DFT results

Task: estimate the PET-OMat-S (machine-learned potential) result for ordered Al0.5In0.5As0.25Sb0.75 [#35].
Answer: ω_max(Γ) of the simulation cell 305.9 cm^-1 and enthalpy of mixing ΔH_mix from the P-43m end members In4AsSb3 and Al4AsSb3 11.93 meV/atom

Task: estimate the MACE-MPA-0 (machine-learned potential) result for CsRb6Na5O12 [Pmm2].
Answer: ω_max(Γ) of the simulation cell 813.5 cm^-1